DFT results

Q: What does PBEsol give for HfO2: monoclinic HfO2 with 1 O and 4 H added, in charge state +2, structure 6d997c?
A: The energy from the start is -0.16 eV.

Task: estimate the PBEsol result for Si: silicon with 1 B added and 2 Si removed, structure 7cc70e.
Answer: energy from the start -2.93 eV

Q: What does r2SCAN give for SiC: 4H-SiC with 1 B, 2 C and 1 O added, and 1 Si removed, in charge state −1, structure a1e57e?
A: The energy from the start is -2.45 eV.

Task: estimate the r2SCAN result for SiO2: α-quartz with 2 H added, structure 01d4c7.
Answer: energy from the start -1.02 eV

Task: estimate the PBEsol result for GaN: GaN with 1 F, 1 O and 2 H added, and 1 Ga and 1 N removed, in charge state −1, structure c59cad.
Answer: energy from the start -6.72 eV